CuNbSi2 (P4/nmm, #129); r²SCAN; median phonon energy weighted by contribution to the resistivity at 77 K: 19 meV
CaZn4 (I4/mmm, #139); r²SCAN; median phonon energy weighted by contribution to the resistivity at 77 K: 8.4 meV
half-Heusler CuMgSn; PBEsol with spin–orbit coupling; median phonon energy weighted by contribution to the resistivity at 77 K: 14 meV
BNNb2 (Cmcm, #63); r²SCAN; median phonon energy weighted by contribution to the resistivity at 77 K: 16 meV